First-principles data

[MEAM (force field)] FeCoNi in I4mm: lowest zone-center optical phonon frequency (negative if imaginary) = 130.3 cm^-1
[SCAN] NiCu in R-3m: magnetic moment per atom = 0.33 μB/atom
[optB88-vdW] CoSn in P63/mmc: magnetic moment per atom = 0.37 μB/atom
[DFT (PBEsol)] MoRu in P-6m2, [11-20] axis strained uniaxially by -1%: volume = 14.3 Å³ per atom